* monoclinic indium vanadate [#12]: r²SCAN net spin moment 0.0 μB per atom